First-principles data

According to PBE0-D3(BJ)//ωB97X-D3(BJ), gas-phase ligand exchange between Rh(CH2CHCH2)3 and TiCl4 to form Rh(CH2CHCH2)2Cl and Ti(CH2CHCH2)Cl3 (remark: not checked against measurements; part of the path wasn't followed, so the barrier may be higher; a lower saddle may exist) has a singlet TS enthalpy at 298 K with respect to the isolated reactants (step 2 of 2) of 51.2 kJ/mol. At the ωB97M-V//ωB97X-D3(BJ) level, the gas-phase addition MoO2(pentane-2,4-dionato)2 + HCHO → Mo(HCOO)(pentane-2,4-dionato)2(OH) (acac: acetylacetonate) (remark: not checked against measurements) shows a ΔHTS (T = 298 K, triplet, step 2/2, rel. to separated reactants) of 162.7 kJ/mol. According to CCSD(T)//ωB97X-D3(BJ), gas-phase ligand exchange between PtHCl(CO)2 and SiH4 to form PtH2(CO)2 and SiH3Cl (remark: not checked against measurements; its basis overbinds saddles with such heavy atoms, so the barrier is probably too low) has a singlet TS enthalpy at 298 K with respect to the isolated reactants (step 2 of 2) of 72.9 kJ/mol. According to PW6B95-D3(BJ)//ωB97X-D3(BJ), gas-phase ligand exchange between Ta(CH3)3Cl2 and Ga(CH3)3 to form Ta(CH3)4Cl and Ga(CH3)2Cl (remark: not checked against measurements; a lower saddle may exist) has a singlet TS enthalpy at 298 K with respect to the isolated reactants (step 1 of 2) of 7.4 kJ/mol. According to r2SCAN-D4//ωB97X-D3(BJ), the gas-phase ligand exchange WH(O)2Cl + AlH3 → WH2(O)2 + AlH2Cl (remark: not checked against measurements) has a singlet TS enthalpy at 298 K with respect to the isolated reactants (step 2 of 2) of -121.4 kJ/mol. According to PBE0-D3(BJ)//ωB97X-D3(BJ), the gas-phase reaction between Ta(N(CH3)2)5 and SiH2Cl2 that forms TaH(N(CH3)2)4 and SiHCl2N(CH3)2 (remark: not checked against measurements) has a singlet TS enthalpy at 298 K with respect to the isolated reactants (step 2 of 2) of -2.7 kJ/mol. According to ωB97M-V//ωB97X-D3(BJ), gas-phase ligand exchange between Rh(CH2CHCH2)(CO)2 and SiCl(CH3)3 to form RhCl(CO)2 and Si(CH2CHCH2)(CH3)3 (remark: not checked against measurements) has a singlet TS enthalpy at 298 K with respect to the isolated reactants (step 1 of 2) of 108.1 kJ/mol. According to PBE0-D3(BJ)//ωB97X-D3(BJ), Pt(CH3)2(cod)(g) + SiH2Cl2(g) → PtH(CH3)(cod)(g) + SiHCl2CH3(g) (cod: 1,5-cyclooctadiene) (remark: not checked against measurements; part of the path wasn't followed, so the barrier may be higher) has a singlet TS enthalpy at 298 K with respect to the isolated reactants (step 1 of 2) of 37.5 kJ/mol.